{"formula": "amorphous SiO2 surface model (OH coverage = 4.1 nm⁻²)", "case": "band of the symmetric Si-O stretch of O bonded to C and Si (mixed with the skeletal bend at Si bonded to C and three O; Si-C stretch of CH2 bonded to C and Si; one mode per cell) at the reacting site after the step O-H* + Si(nPr)(OMe)3 → O-Si(nPr)(OMe)2* + MeOH, computational cell 1.5 nm² in area", "xc": "DFT-PBEsol", "remark": "such values missed their lab check in r2SCAN+rVV10; one small patch, and a learned potential made the glass; the product may have lower forms", "harmonic frequency [cm⁻¹]": 778}
{"formula": "H-terminated Si(110) (apart from the reaction site)", "case": "band of the bend of SiH bonded to three Si (4 modes per cell) at the reacting site before the step Cl* + H* → HCl(g) (at two bonded surface atoms (Si-Cl and Ge-H)), computational cell 1.3 nm² in area", "xc": "DFT-PBEsol", "intensity-weighted ⟨ν̃_harm⟩ [cm⁻¹]": 587}
{"formula": "β-Si3N4(0001) with 6.0 OH and 6.0 NH per nm²", "case": "band of the O-H stretch of hydrogen-bonded OH bonded to Si (9 modes per cell), 1.5 nm² cell", "xc": "DFT-PBEsol", "remark": "such values missed their lab check in r2SCAN+rVV10", "intensity-weighted ⟨ν̃_harm⟩ [cm⁻¹]": 3274}
{"formula": "alpha-Al2O3", "sg": "R-3c", "case": "C on O's site next to N on O's site, charge +3, C1 symmetry, local vibrational mode: the highest of 2, shared by the defect's C and N", "xc": "PBEsol at r2SCAN's lattice", "remark": "its lab check passed, but had no case like this", "harmonic vibrational frequency [cm⁻¹]": 1463}
{"formula": "hydroxylated m-HfO2(-111) (2.3 terminal OH and 2.3 μ-OH per nm²)", "case": "band of the O-H stretch of hydrogen-bonded OH bonded to two Hf (one mode per cell) at the reacting site before the step O-H* + O-HfCl3* → (O)2HfCl2* + HCl (earlier: HfCl4 binds at O-H and loses Cl as HCl), computational cell 1.3 nm² in area", "xc": "DFT-PBEsol", "remark": "such values missed their lab check in r2SCAN+rVV10", "harmonic frequency [cm⁻¹]": 2561}